The (100) surface of BaGaSbF (space group P4/nmm) (9.6 Å film) was studied in r²SCAN, where its electron affinity equals 3.1 eV. Within PBEsol, a (10-10) slab of MoFe2 (space group P63/mmc) (d_slab = 4.0 Å) is found to have a density of states within about 0.2 eV of the Fermi level of 1.365 states/eV per atom, a spin polarisation near the Fermi level of -12.97 % and a largest spin moment on one atom of 2.489 μB. Within optB86b-vdW, the (11-20) surface of CuAl3 (space group R-3m) (7.0 Å film) (remark: doubtful: it includes the strain energy of another functional's geometry) is found to have a surface energy of 1.2 J/m². The (11-20) surface of Y2Cu6Al (space group P-3m1) (10.7 Å film) was studied in r2SCAN+SOC, where its computed band gap equals 0.0 eV. Within r²SCAN, Co9Ir15Ru11Cu (space group P31m) is found to have a lattice constant a of 4.654 Å and a lattice constant c of 25.41 Å. Within r²SCAN, a Mg atom occupying a Zn lattice site (Mg(Zn)) in ZnPdLa2 (space group P21/m) (substitution level 1/8) is found to have a substitution energy of 0.8 eV. A neutral Te vacancy defect (Vac(Te)) in SnHgAg2S3Te (space group Cm) (supercell size: 32 atoms, reference: pure elements) was studied in HSE06, where its formation energy equals 0.9 eV. Within HISS, a (1 0 1) slab of Ga2CuTe4 (space group I-42m) (d_slab = 5.2 Å) is found to have a computed band gap of 0.0 eV. Within PBEsol, AlFeCr2 (space group F-43m) (remark: doubtful) is found to have a density of states within about 0.4 eV of the Fermi level of 0.908 states/eV per atom, a spin polarisation near the Fermi level of -50.49 % and a largest spin moment on one atom of 1.099 μB. Within HSEsol, an atomically thin sheet of Sb6S3Se2Te4 (space group Cm) (2-layer) (remark: doubtful) is found to have an ionization energy of 5.2 eV. Within r²SCAN, a neutral Al-on-Hf antisite in HfIr4Al3 (space group P4/mmm) (32-atom cell) is found to have a mean outward shift of the defect site's first shell of neighbours of -0.057 Å and a largest shift of a host atom of 0.069 Å. Pb2SnFeO6 (space group R3) was studied in r2SCAN+rVV10, where its volume equals 15 Å³ per atom.